First-principles data

When the etch step (*Ge)2Ge(OH)2 + HF(g) → (*Ge)GeF(OH)2 + *GeH (HF breaking the Ge-Ge back bond; once the site has reacted with 1 H2O) on Ge(111), with one H on each top Ge atom (1.25 nm² cell) is calculated with transition-state theory on r²SCAN+rVV10 (remark: this method missed its lab check on barriers; a higher saddle may lie on the way), the log10 of the rate of crossing the barrier in s⁻¹ (from the gas at 1 Torr, per free site, 25 °C) is -15.0, the log10 of the rate of crossing the barrier in s⁻¹ (from the gas at 1 Torr, per free site, 250 °C) is -7.5, the log10 of the rate of crossing the barrier in s⁻¹ (from the gas at 1 Torr, per free site, 600 °C) is -3.4, the log10 of the rate constant of crossing the barrier in s⁻¹ (from the adsorbed state, 25 °C) is -14.1, the log10 of the rate constant of crossing the barrier in s⁻¹ (from the adsorbed state, 250 °C) is -2.5 and the log10 of the rate constant of crossing the barrier in s⁻¹ (from the adsorbed state, 600 °C) is 3.7.

When GaN(0001), with OH on three in four of the top Ga atoms and H2O on the rest, after adsorbing 1.0 HF per nm² (1.05 nm² cell) is calculated with r²SCAN+rVV10 (remark: a rebuilt layer, which a real surface needn't reach; the polar slab has an unscreened field; the starting surface has a lower form), the shift of the vacuum level from the unmodified surface (against the potential deep in the slab) is 0.53 eV.

When Si<sub>2</sub>H<sub>6</sub> adsorbed on the Br-precovered (6.5 nm⁻²), Si-terminated (112) surface of tetragonal MoSi<sub>2</sub> (1.24 nm² cell) is calculated with rev-vdW-DF2 (remark: this method missed its lab check on clean surfaces; the surface itself rearranges; the layer has a lower arrangement that the search missed), the adsorption energy (negative if bound) is -0.35 eV and the change in adsorption energy from the clean surface (positive if weaker) is 0.04 eV.

When Cl on O's site next to Si on Al's site in α-Al2O3 [R-3c] (charge -1, spin 1/2, about C1 symmetry, nucleus: Al with 5 O at 1.80 to 1.99 Å and 1 Cl at 2.13 Å, 4.49 Å from the atom with the most spin) is calculated with DFT-HSE06, the quadrupole coupling eQVzz/h of ²⁷Al is -4.87 MHz, the field-gradient asymmetry η is 0.57, the net spin on the atom (in its Voronoi cell) is 0.009 electrons, the net s spin on the atom (in its PAW sphere) is 0.002 electrons, the net p spin on the atom (in its PAW sphere) is 0.003 electrons and the net d spin on the atom (in its PAW sphere) is 0.001 electrons.